Simulation summary

formula, space group, method, lowest zone-center optical phonon frequency (negative if imaginary) [cm^-1], "orientationally averaged electronic relative permittivity ε_r,∞", "n_avg (long-wavelength limit, mean over directions)", Δn (n_e − n_o)
tetragonal Zn4CaS5, I-4m2, r2SCAN, 33.00, 5.049, 2.247, -0.014